Calculated properties

Formula, Case, Method, Bond length from Ba to the ligand's OH [Å], Shortest bond distance between barium and an aqua ligand [angstrom], Ba–H2O bond length (max) [angstrom]
[Ba(H₃SiO₄)(H₂O)₇]⁺ dissolved in water, "dodecahedral, singlet, ligand bound by 1 OH, protonated at O ×2 and coordinated O; ligand, in any protonation state: silicate", B3LYP-D4/C-PCM with no outer waters, 2.882, 2.793, 2.873